First-principles data

Calculations on Cu2AlBSe4 (I-4) (+3% uniaxial strain along [001], other dimensions held) with DFT-r2SCAN yield a calculated band gap of 1.64 eV. With r²SCAN+SOC, we obtain for TlMgScCl₆ (P312) an E_form of -2.07 eV atom⁻¹.